First-principles data

compound, symmetry, functional, remark, energy of mixing from Ga3AsP2 and In3AsP2 in the Cc structure [meV/atom]
In2GaAsP2, Cc, r2SCAN0, doubtful: it includes the strain energy of another functional's geometry, 13.01